## Cs3Sc2Br9 (P6_3/mmc, hexagonal)
derived from HSE06, and from the study of self-trapping (r2SCAN+rVV10, with the carrier's self-interaction removed) results
calculated energy gap minus the level depth of the self-trapped hole polaron: 2.17 eV

## BaI2 (Fm-3m)
derived from HSE06, and from the study of self-trapping (r2SCAN, with the carrier's self-interaction removed) results
calculated energy gap minus the level depth of the self-trapped hole polaron: 2.62 eV